Calculated properties

PBEsol run on Ag6Al (C2/m) finished: density of states within about 0.2 eV of the Fermi level = 0.279 states/eV per atom, shear modulus (Hill average) = 30.81 GPa, Young's modulus (Hill average) = 85.10 GPa, Poisson's ratio (Hill average) = 0.381, longitudinal speed of sound in a polycrystal = 4.057 km/s, transverse speed of sound in a polycrystal = 1.778 km/s
HSE12s run on Mo2Si3C5 (Imm2), (010)-oriented surface, 7.6 Å slab finished: density of states within about 0.2 eV of the Fermi level = 0.136 states/eV per atom
PBEsol run on D019 Ti3Sn, (0001)-oriented surface, 7.0 Å slab finished: density of states within about 0.2 eV of the Fermi level = 1.991 states/eV per atom
PBEsol run on PdCo2NiGe2 (P3m1), (11-20)-oriented surface, 6.0 Å slab finished: density of states within about 0.2 eV of the Fermi level = 0.903 states/eV per atom, spin polarisation near the Fermi level = -28.25 %, largest spin moment on one atom = 0.936 μB